Calculations on a N-on-O substitution next to a Li-on-Zn substitution in GaInO4Zn (P2/m) (Ga/Zn order: rows, net charge: -1, spin: 1/2, site: O, neighbors: 2 Ga + 2 Zn (avg. 2.03 Å), symmetry: ~Cs) with DD-PBE0 on HSE06 geometries yield a spin population summed over all Ga atoms of -0.01 electrons, a spin population summed over all In atoms of 0.00 electrons, a spin population summed over all Li atoms of 0.01 electrons, a spin population summed over all N atoms of 0.88 electrons, a spin population summed over all O atoms of 0.12 electrons and a spin population summed over all Zn atoms of 0.00 electrons.